First-principles data

With LDA, we obtain for W2CuRuIr2Rh2 (space group C222) (remark: doubtful: it includes the strain energy of another functional's geometry) an energy of mixing from WCuIrRh and WRuIrRh in the I-4m2 structure of 16.14 meV/atom.